[r²SCAN] Cs2IrClBr5 in I4mm, no. 107, neutral Br monovacancy (V_{Br}) (site 1 of 2), supercell size: 36 atoms: mean radial displacement of the defect's first coordination shell (positive outward) = 0.174 Å, largest displacement magnitude among host-lattice atoms = 0.174 Å